First-principles data

| Compound | Symmetry | System | Theory | Remark | Orientationally averaged effective hole mass (harmonic average) [m₀] |
|---|---|---|---|---|---|
| Pb2Zn3S2Se3 | Imm2 | - | DFT-HSE06 | doubtful | 0.531 |
| ordered CaHf0.25Zr0.75S3 | Pm | - | v2-sregTM | - | 0.772 |
| CaSbO3 | R-3 | on the lattice of CaBiO3 | HLE17 | doubtful | 1.825 |
| KMg4PAs2 | P4/mmm | at 1 GPa | DFT-PBEsol | - | 0.550 |